When V4W5Mo2 (C2/m, #12) is calculated with r2SCAN, the Im ε_inter at ħω = 0.5 eV is 80, the Im ε_inter at ħω = 0.75 eV is 46, the Im ε_inter at ħω = 1 eV is 38, the Im ε_inter at ħω = 1.25 eV is 36, the Im ε_inter at ħω = 1.5 eV is 31 and the Im ε_inter at ħω = 2 eV is 24.
We ran r2SCAN on NbZn3Al3 (R-3m, #166) and found that its Im ε_inter at ħω = 0.5 eV is 35, its Im ε_inter at ħω = 0.75 eV is 34, its Im ε_inter at ħω = 1 eV is 19, its Im ε_inter at ħω = 1.25 eV is 9.9, its Im ε_inter at ħω = 1.5 eV is 8.5 and its Im ε_inter at ħω = 2 eV is 12.
When MgAg2ZnAl (P3m1, #156) is calculated with r2SCAN, the Im ε_inter at ħω = 0.5 eV is 10, the Im ε_inter at ħω = 0.75 eV is 22, the Im ε_inter at ħω = 1 eV is 13, the Im ε_inter at ħω = 1.25 eV is 9.4, the Im ε_inter at ħω = 1.5 eV is 5.9 and the Im ε_inter at ħω = 2 eV is 17.
We ran r2SCAN on Co3CrN4 (I-42m, #121) and found that its Im ε_inter at ħω = 3 eV is 11 and its Im ε_inter at ħω = 5 eV is 5.7.
We ran r2SCAN on Sr2ZrIr4Ge3 (P-4m2, #115) and found that its Im ε_inter at ħω = 0.5 eV is 36, its Im ε_inter at ħω = 0.75 eV is 23, its Im ε_inter at ħω = 1 eV is 19, its Im ε_inter at ħω = 1.25 eV is 21, its Im ε_inter at ħω = 1.5 eV is 21 and its Im ε_inter at ħω = 2 eV is 14.
We ran r2SCAN on YScNi2 (Amm2, #38) and found that its Im ε_inter at ħω = 3 eV is 12 and its Im ε_inter at ħω = 5 eV is 7.2.
We ran r2SCAN on AmO2 (americium dioxide) (Fm-3m, #225) and found that its Im ε_inter at ħω = 3 eV is 0.80 and its Im ε_inter at ħω = 5 eV is 4.1.
We ran r2SCAN on YMg3Pt2 (C2/m, #12) and found that its Im ε_inter at ħω = 0.5 eV is 77, its Im ε_inter at ħω = 0.75 eV is 62, its Im ε_inter at ħω = 1 eV is 47, its Im ε_inter at ħω = 1.25 eV is 29, its Im ε_inter at ħω = 1.5 eV is 21 and its Im ε_inter at ħω = 2 eV is 14.